DFT results

In₂GaP₂As (C2); r²SCAN; electron band mass 0.07 m₀
Li2CdPbBr6 (R3); LDA (remark: doubtful); electron band mass 0.60 m₀
cesium potassium telluride CsKTe (F4̄3m); GGA-PBEsol; electron band mass 0.31 m₀
GePb₂Te₃ (P3̄m1); optB88-vdW (remark: doubtful); electron band mass 0.14 m₀
LiLuPdSn intermetallic (F4̄3m); HISS+SOC (remark: doubtful); electron band mass 0.36 m₀
magnesium copper selenide MgCu₂Se₂ (R3̄m); GGA-PBEsol (remark: doubtful: the gap is so narrow that the bands may be inverted); electron band mass 0.03 m₀
radium strontium tungsten oxide Ra₂SrWO₆ (C2/m); TASK (remark: doubtful); electron band mass 0.87 m₀
CaAl₄As₄Se (R3m); TASK; electron band mass 0.40 m₀